DFT results

Formula	Theory	Height of the scandium atom over the uppermost atoms of the pristine surface [Å]	Shift of Sc from its lattice site [Å]	Shortest Sc–Ni distance [Å]	Shortest Sc–Al distance [Å]	Bader charge of the scandium atom [e]	Maximum relaxation distance of any host atom [Å]
single Sc_Al defect in the first atomic layer of NiAl(110) (Al/Ni termination)	rev-vdW-DF2	0.29	0.29	2.62	2.94	1.38	0.12